compound; space group; case; theory; remark; result
baddeleyite (ZrO2); -; Nb_{Zr}-H_{i} pair, charge -1, spin 1/2, about C1 symmetry, nucleus: O with 2 Zr at 2.03 to 2.14 Å and 1 Nb at 2.08 Å, 2.08 Å from the atom with the most spin; PBEsol on HSE06 geometries; -; "isotropic ¹⁷O hyperfine constant A_iso 5.13 MHz; ¹⁷O anisotropic hfi parameter (A∥ − a)/2 -2.62 MHz; ¹⁷O quadrupole coupling constant -0.97 MHz; net spin within the atom's Voronoi cell 0.036 electrons"
(10-10) surface of GaN with one NH2 group bonded to each outermost gallium and one hydrogen atom to each outermost nitrogen; -; band of the symmetric N-H stretch of weakly hydrogen-bonded NH2 bonded to Ga (one mode per cell) at the reacting site after the step N-H* + HfCl4 → N-HfCl3* + HCl, 1.0 nm² surface cell; GGA-PBEsol; the product may have lower forms; ω_harm 3345 cm^-1
non-crystalline SiOCN with 11 atom % H (represented by Si40O40N18C10H14); -; reaction Si-C + CH3OH → Si-OCH3 + H-C of one molecule with one Si-C bond, one 1.98 Å bond taken as a low-TS, low-product site, its attacked Si bound to 2 O, 1 N and 1 C and its leaving C bound to 2 H and 2 Si at 97°, 109° and 140° to the bond; PBE0-D3(BJ) on r2SCAN+rVV10 geometries; "the same calculation in r2SCAN+rVV10 missed its lab check on reaction energies; the glass is a bond-switching model"; E(product) − E(empty glass) − E(free molecule) -3.30 eV
bare monoclinic WO3(001); -; band of the W-O stretch of O bonded to Hf and W (one mode per cell) at the reacting site after the step HfCl4 → HfCl3* + Cl*, 1.1 nm² cell; r2SCAN+rVV10; "such values missed their lab check in r2SCAN+rVV10; the product may have lower forms"; ω_harm 806 cm^-1
Ga-on-Hf substitutional defect near the amorphous HfO2/amorphous InGa3Zn2O8 heterointerface; -; 0.8 Å into the amorphous HfO2 from interface 2, at a site bonded to 6 O, Fermi level at the VBM of amorphous InGa3Zn2O8, against α-Ga and hcp Hf; HSE; "one site in one model; a hybrid's energy for a metal is a doubtful reference; not checked against measurements"; "formation energy, charge state +1 5.18 eV; formation energy, charge state 0 6.98 eV; formation energy, charge state -1 7.73 eV"
clean Ti(0001) surface; -; "O atom (in C4MoO4; bonded to C) of reacted Mo(CO)6 (split into C4MoO4 (on Ti), C (on Ti), O (on Ti) and CO (on Ti)), adsorbed at an areal density of 0.84/nm²"; r2SCAN on r2SCAN+rVV10 geometries; "other products may be lower; a charge-transfer final state, so the main line may lie higher"; "Bader charge of O with the core hole (hole charge included) -0.74 e; ΔN_Bader of the adsorbate (core-hole state minus ground state, overestimates charge transfer) 0.88"
Si3N4; -; primary knock-on silicon atom, structure: β-Si3N4, coordination: 4 N, cell: 182 atoms, temperature: 0 K, knock-on direction: approx. 3° off [0001], angle from direction to a bonded neighbor: 31°, impact parameter: 0.1 Å to Si 2.9 Å ahead, recoil energy: 106 eV, one trajectory; r2SCAN molecular dynamics; -; "instantaneous KE of the primary recoil (t = 3.35 fs) 84.12 eV; instantaneous KE of the primary recoil (t = 5.15 fs) 67.65 eV; instantaneous KE of the primary recoil (t = 7.16 fs) 47.82 eV; instantaneous KE of the primary recoil (t = 10.86 fs) 18.74 eV; instantaneous KE of the primary recoil (t = 16.69 fs) 15.01 eV; instantaneous KE of the primary recoil (t = 24.59 fs) 7.60 eV"
AlN; -; Si_{Al}-Y_{Al} pair, charge 0, spin 1/2, about C1 symmetry, nucleus: Al with 4 N at 1.88 to 1.90 Å, 5.28 Å from the atom with the most spin; r2SCAN on HSE06 geometries; the isotropic part lacks core polarization; "²⁷Al isotropic hyperfine coupling constant 27.7 MHz; ²⁷Al dipolar hyperfine coupling b (A_∥ = a_iso + 2b) 1.05 MHz"
YAl3N4; Cm; Ce_{Al} defect, alloy with ordered site occupancy, 2a crystallographic site with 4 adjacent nitrogen atoms, 1.96 Å away on average; r²SCAN; -; "d_NN(Ce–N) at q = +1 2.20 angstrom; off-center distance of the Ce dopant, charge state +1 0.02 angstrom; d_NN(Ce–N) at q = 0 2.28 angstrom; off-center distance of the Ce dopant, charge state 0 0.01 angstrom; d_NN(Ce–N) at q = -1 2.30 angstrom; off-center distance of the Ce dopant, charge state -1 0.05 angstrom"
non-crystalline In-Ga oxide of metal composition In:Ga = 1:5; -; "O atom (bonded to 3 Ga; 3.23 Å from the defect) at an O vacancy holding one H (charge +1; as H on metal; the missing O was bonded to 1 In and 2 Ga; nearest metals Ga at 1.7 Å, In at 2.2 Å, Ga at 2.8 Å, Ga at 3.0 Å and Ga at 3.3 Å)"; r²SCAN; "such values missed their lab check; a learned potential made the glass; includes a lasting rearrangement of the glass"; "¹⁷O quadrupolar coupling constant C_Q 6.10 MHz; electric-field-gradient (EFG) asymmetry η 0.41"
corundum (Al2O3); -; S_{O} defect, charge +1, spin 1/2, about C2 symmetry, nucleus: Al with 6 O at 1.84 to 2.06 Å, 4.74 Å from the atom with the most spin, mean of 2 alike; r2SCAN on HSE06 geometries; this charge is never the stable one; "e²qQ/h of ²⁷Al 3.40 MHz; net spin within the atom's Voronoi cell 0.004 electrons"
rutile SnO2; P4_2/mnm; Cu_{i} defect, q = +2, 1 unpaired spin, defect density 1e20 cm⁻³, without phonon-carrier scattering; PBEsol (partly with r2SCAN force constants) + T-matrix and Boltzmann transport; "the same calculation in r2SCAN missed its lab check on dopants that give free carriers; the defect's scattering is probably a little low; leaves out scattering by the defect's spin or reorientation"; "average defect scattering rate of 1.5 THz phonons from the force-constant difference alone 6.4 ns⁻¹; average defect scattering rate of 2 THz phonons from the force-constant difference alone 28 ns⁻¹; average defect scattering rate of 3 THz phonons from the force-constant difference alone 96 ns⁻¹; average defect scattering rate of 4 THz phonons from the force-constant difference alone 75 ns⁻¹; average defect scattering rate of 6 THz phonons from the force-constant difference alone 110 ns⁻¹; average defect scattering rate of 8 THz phonons from the force-constant difference alone 120 ns⁻¹"
amorphous InGaZnO4 (cooled at 270 K/ps); -; "O atom (bonded to 3 In and 1 Zn; to 4 In and 1 Zn without the defect; 3.64 Å from the defect) at interstitial H (charge -1; as a hydroxyl; nearest metals Zn at 2.3 Å, Zn at 2.4 Å, In at 3.0 Å, Ga at 3.0 Å and In at 3.0 Å)"; LAK on r2SCAN geometries; "such values missed their lab check; a learned potential made the glass; metals trap two of the electrons, and in HSE06 such forms are almost never as stable as charge +1"; ¹⁷O quadrupolar coupling constant C_Q 3.90 MHz
low quartz (SiO2); -; B_{Si}-Hf_{Si} pair, charge state 0, total spin 1/2, approximate point group C1; HSE; -; "N↑ − N↓ summed over all B atoms -0.01 electrons; N↑ − N↓ summed over all Hf atoms 0.00 electrons; N↑ − N↓ summed over all O atoms 1.01 electrons; N↑ − N↓ summed over all Si atoms 0.00 electrons"
V_Si on Si-terminated C11b MoSi2(112); -; surface atoms displaced to the lowest-energy structure found in the as-cut cell; RPBE; "the same calculation in r2SCAN missed its lab check on pure metals' adatoms; may depend on the cell's size; this form of the face wouldn't be stable in equilibrium; may not be converged with the cell's size"; "ΔE_f + ΔE_m for diffusive transport along [11-1], stoichiometric crystal at 300 °C 1.72 eV; activation energy for diffusion perpendicular to [11-1] (formation + migration), stoichiometric crystal at 300 °C 0.99 eV"
RuSi; Pm-3m; Nb in solid solution, chemical potentials bounded by the elemental phases or spontaneous vacancy formation, competing compounds not considered; RPBE on r2SCAN geometries; "not checked against measurements; this route is in doubt"; "activation energy for interstitial diffusion at equilibrium under Ru-rich conditions, referenced to the most stable site 8.01 eV; activation energy for interstitial diffusion at equilibrium under Si-rich conditions, referenced to the most stable site 8.47 eV"